- monoclinic CaGeB2O6 [C2/c]: r2SCAN meta-GGA formation energy from the elements -2.50 eV atom⁻¹
- monoclinic W2Re3O2N8H5 [Cm]: r2SCAN+rVV10 formation energy from the elements -0.65 eV atom⁻¹
- NaBa7Sr16Fe16N32 [Pm]: r2SCAN meta-GGA formation energy from the elements -0.64 eV atom⁻¹
- MgHf2TiN4 [P-6m2]: r2SCAN meta-GGA formation energy from the elements -1.67 eV atom⁻¹
- triclinic Ca16Hf15PoO48 [P-1]: PBE0 formation energy from the elements -3.37 eV atom⁻¹
- hexagonal NaBC [P63/mmc]: r2SCAN meta-GGA formation energy from the elements -0.13 eV atom⁻¹
- AlGeTe [R-3m]: r2SCAN+D4 formation energy from the elements -0.33 eV atom⁻¹
- monoclinic Cs2GeSe3 [C2/m]: r2SCAN meta-GGA formation energy from the elements -1.07 eV atom⁻¹